First-principles data

a single Ru adatom at a B step (with a triangular microfacet), with Ag in every third site of its edge, of Ru(0001) by PBEsol (remark: the same calculation in r2SCAN+rVV10 missed its lab check on barriers; the adatom is metastable, as it's lower once it enters or rearranges the surface; functionals disagree on its spin; the added element's arrangement is assumed) => terrace hopping barrier, upper terrace 0.847 eV, Ed for hopping along the lower side of the step edge 1.114 eV, hopping barrier for interlayer transport down the step, measured from the upper-edge site 1.043 eV, step-edge (Ehrlich–Schwoebel) barrier for interlayer hopping, descent saddle minus terrace saddle 0.383 eV, push-out barrier for step descent, from the upper edge 0.633 eV, excess energy of the exchange-descent transition state over the terrace-diffusion transition state -0.028 eV
single W adatom at a close-packed step of Cu(100) by PBEsol (remark: the same calculation in r2SCAN+rVV10 missed its lab check on barriers; the adatom is metastable, as it's lower once it enters or rearranges the surface; functionals disagree on its spin) => terrace hopping barrier, upper terrace 0.419 eV, Ed for hopping along the lower side of the step edge 0.482 eV, hopping barrier for interlayer transport down the step, measured from the upper-edge site 1.426 eV, step-edge (Ehrlich–Schwoebel) barrier for interlayer hopping, descent saddle minus terrace saddle 1.125 eV, push-out barrier for step descent, from the upper edge 0.270 eV, excess energy of the exchange-descent transition state over the terrace-diffusion transition state -0.031 eV
a single Rh adatom at a B step (with a triangular microfacet), with Ru in every second site of its edge, of Rh(111) by RPBE (remark: the same calculation in r2SCAN+rVV10 missed its lab check on barriers; the added element's arrangement is assumed) => terrace hopping barrier, upper terrace 0.229 eV, Ed for hopping along the lower side of the step edge 0.706 eV, hopping barrier for interlayer transport down the step, measured from the upper-edge site 0.222 eV, step-edge (Ehrlich–Schwoebel) barrier for interlayer hopping, descent saddle minus terrace saddle -0.175 eV, push-out barrier for step descent, from the upper edge 0.406 eV, excess energy of the exchange-descent transition state over the terrace-diffusion transition state 0.009 eV
a single Ir adatom at an A step (with a square microfacet), with Ta in every second site of its edge, of Ir(111) by PBEsol (remark: the same calculation in r2SCAN+rVV10 missed its lab check on barriers; the added element's arrangement is assumed) => terrace hopping barrier, upper terrace 0.512 eV, Ed for hopping along the lower side of the step edge 1.370 eV, hopping barrier for interlayer transport down the step, measured from the upper-edge site 0.642 eV, step-edge (Ehrlich–Schwoebel) barrier for interlayer hopping, descent saddle minus terrace saddle -0.764 eV, push-out barrier for step descent, from the upper edge 0.548 eV, excess energy of the exchange-descent transition state over the terrace-diffusion transition state -0.858 eV
a single Mo adatom at a close-packed step, with Zn in every second site of its edge, of Mo(110) by r²SCAN+rVV10 (remark: this method missed its lab check on barriers; the adatom is metastable, as it's lower once it enters or rearranges the surface; the slab's magnetism may be an artefact; the added element's arrangement is assumed) => terrace hopping barrier, upper terrace 0.584 eV, Ed for hopping along the lower side of the step edge 0.701 eV, hopping barrier for interlayer transport down the step, measured from the upper-edge site 1.985 eV, step-edge (Ehrlich–Schwoebel) barrier for interlayer hopping, descent saddle minus terrace saddle 1.911 eV, push-out barrier for step descent, from the upper edge 0.524 eV, excess energy of the exchange-descent transition state over the terrace-diffusion transition state 0.450 eV